{"formula": "Ba2AlSbTe5", "sg": "Pnma", "xc": "hybrid DFT (HSE06)", "computed direct gap E_g^dir [eV]": 2.04}
{"formula": "Ta5W4B2", "sg": "P4/mbm", "case": "(102) surface", "xc": "DFT (r2SCAN)", "specific surface energy [J m-2]": 3.1}